Calculated properties

1. gaseous GaMe2F, name: fluorodimethylgallium: binary-encounter-Bethe (BEB) theory on Hartree-Fock orbitals with an ωB97M-V threshold (remark: this method missed its lab check) peak total electron-impact ionization cross section 9.30 Å²
2. gaseous ZnEt2(thf), name: diethyl(tetrahydrofuran)zinc: G0W0@ωB97X-D3(BJ)//ωB97X-D3(BJ) (remark: not checked against measurements) binding energy of occupied level 8 (counted from the highest, with levels of like energy grouped) 12.9 eV, binding energy of occupied level 9 (counted from the highest, with levels of like energy grouped) 13.1 eV, binding energy of occupied level 10 (counted from the highest, with levels of like energy grouped) 13.9 eV, binding energy of occupied level 11 (counted from the highest, with levels of like energy grouped) 14.2 eV, binding energy of occupied level 12 (counted from the highest, with levels of like energy grouped) 14.3 eV, binding energy of occupied level 13 (counted from the highest, with levels of like energy grouped) 14.6 eV
3. monoclinic (P21/c) HfO2 with La on 9.38% of the cation sites and V on 9.38% of the cation sites, stress-free, one quasi-random Hf26La3V3O64 cell: DFT (PBEsol) (remark: not checked against measurements) theoretical band gap (counting any defect levels) 1.99 eV
4. adlayer of RuCp on Al/Ru-terminated RuAl(110), cell cross-section 1.77 nm^2: rev-vdW-DF2 (remark: not checked against measurements) mean formation energy per adsorbate (0.6 per nm², against Ru(s), CH4(g) and H2(g)) 4.90 eV, mean formation energy per adsorbate (1.1 per nm², against Ru(s), CH4(g) and H2(g)) 4.89 eV, mean formation energy per adsorbate (1.7 per nm², against Ru(s), CH4(g) and H2(g)) 4.92 eV, mean formation energy per adsorbate (2.3 per nm², against Ru(s), CH4(g) and H2(g)) 4.95 eV, mean formation energy per adsorbate (2.8 per nm², against Ru(s), CH4(g) and H2(g)) 5.05 eV, mean formation energy per adsorbate (3.4 per nm², against Ru(s), CH4(g) and H2(g)) 5.11 eV
5. the reaction CHCHNH2* → CHCHNH* + H* on Co/Si-terminated CoSi2(110): r2SCAN+rVV10//rev-vdW-DF2 (remark: not checked against measurements) reaction energy (each species adsorbed separately) -0.65 eV
6. amorphous In-Ga oxide (In:Ga = 1:5), Ga atom (bonded to 5 O at 1.82 to 2.15 Å), defect-free, quenched sample 4: LAK on r2SCAN geometries (remark: such values missed their lab check; a learned potential made the glass) quadrupole coupling C_Q of ⁷¹Ga -25.6 MHz
7. Mo–O bond cleavage in MoO₂(OH)-OMoO₂OH (a cluster model of MoO₃) by HBr in aqueous solution, 1 M pre-complexed etchant, +3 explicit H2O, new metal-ligand bond forms first: ωB97M-V/SMD//B3LYP-D4 (remark: this method missed its lab check; includes the metal's uptake of water; the metal may hold too few waters; forms with a further bridge, which can be much lower, were left out) Gibbs energy of the reactant complex relative to the separated reactants (25 °C) -9.4 kJ/mol, Gibbs energy of the intermediate relative to the separated reactants (with the bond whole and a new group other than water on the metal, 25 °C) -6.7 kJ/mol, Gibbs energy of the product complex relative to the separated reactants (25 °C) 18.8 kJ/mol
8. gas-phase dissociative electron attachment e⁻ + SeMe(NHtBu) → SeMe + NHtBu⁻: PBE0-D3(BJ)//ωB97X-D3(BJ) (remark: not checked against measurements) thermochemical threshold energy at 0 K 1.62 eV
9. decomposition of adsorbed Si(CH₃)₃(OC(CH₃)(CHC(CH₃)(O))) to adsorbed Si(CH₃)₂(OC(CH₃)(CHC(CH₃)(O))) and adsorbed CH₃ on Ni(111): RPBE//rev-vdW-DF2 energy of the transition state relative to the gas-phase reactant 2.17 eV
10. H at an interstitial site near the interface between (001)-oriented bixbyite In₂O₃ and an amorphous Al₂O₃ overlayer, on the a-Al₂O₃ side, 2.1 Å from interface 1, bonds: 1 O at charge +1, 1 Al at charge -1: HISS (remark: one site in one model; one charge is only metastable; the same calculation in HSE06 missed its lab check) transition level above valence band of bixbyite In2O3 (+1/-1) 4.80 eV
11. the gas-phase abstraction Cu(P(CH3)3)Cp + OH → Cu(P(CH2)(CH3)2)Cp + H2O: ωB97X-D3(BJ) reaction entropy at 298 K and 1 bar 20.4 J/(mol K), zero-point contribution to the reaction enthalpy -3.5 kJ/mol
12. a-InZnO (In:Zn = 5:1), O atom (bonded to 3 In; to 4 In without the defect; 2.61 Å from the defect) at an O vacancy holding one H (charge +1; as H on metal; the missing O was bonded to 3 In; nearest metals In at 1.9 Å, In at 2.0 Å, In at 2.1 Å, In at 3.6 Å and In at 3.7 Å): r2SCAN meta-GGA (remark: not checked against measurements; a learned potential made the glass; without the cell's charged background, about 0.2 eV higher per unit of positive charge; with the core hole its sign may differ) initial-state O 1s binding-energy shift (relative to its element's mean in the defect-free film) -0.12 eV, initial-state O 1s binding-energy shift (relative to the same atom without the defect) -0.22 eV
13. SiC (space group F4̄3m, no. 216), indium replacing silicon at the carbon core of the Lomer edge dislocation, Burgers vector 1/2⟨110⟩, line along ⟨110⟩, glide plane (001), core structure: 5/7 ring, one defect per 12.3 Å of line: HSE06 on r2SCAN geometries (remark: not checked against measurements; the crystal between the cell's cores is strongly sheared) most stable charge state (at the core, Fermi level at mid-gap) -1 e, most stable charge state (in the bulk, Fermi level at mid-gap) -1 e, transition level above the bulk valence band (+1/0, in the bulk) 0.03 eV, transition level above the bulk valence band (0/-1, in the bulk) 0.47 eV
14. anatase TiO₂, chromium-for-titanium substitution, charge 0, spin 1, about C2v symmetry, nucleus: O with 2 Ti at 1.88 to 1.89 Å and 1 Cr at 2.06 Å, 2.06 Å from the atom with the most spin: HSE06 hybrid DFT principal ¹⁷O hyperfine value (smallest in size) 1.16 MHz, principal ¹⁷O hyperfine value (middle in size) 3.41 MHz, principal ¹⁷O hyperfine value (largest in size) -3.45 MHz, core-polarization part of the isotropic ¹⁷O hyperfine coupling -0.05 MHz
15. a-InGaO (In:Ga = 2:1), O atom (bonded to 2 In and 1 Ga; to 2 In and 2 Ga without the defect; 1.67 Å from the defect) at interstitial H (charge -1; as a hydroxyl; nearest metals Ga at 2.4 Å, In at 2.5 Å, In at 2.6 Å, In at 2.6 Å and In at 2.9 Å): r2SCAN meta-GGA (remark: not checked against measurements; a learned potential made the glass; it may ionize in a larger cell; metals trap two of the electrons, and in HSE06 such forms are almost never as stable as charge +1; without the cell's charged background, about 0.2 eV higher per unit of positive charge; with the core hole its sign may differ) initial-state O 1s binding-energy shift (relative to its element's mean in the defect-free film) 0.30 eV, initial-state O 1s binding-energy shift (relative to the same atom without the defect) 0.03 eV
16. NbAl3 (space group I4/mmm), Rh on Nb's site, rich limits set by the pure elements or spontaneous vacancies, ignoring other compounds: optB86b-vdW on r2SCAN geometries (remark: not checked against measurements) solution energy (Nb-rich, Rh from bulk Rh) 0.14 eV, solution energy (Al-rich, Rh from bulk Rh) -1.54 eV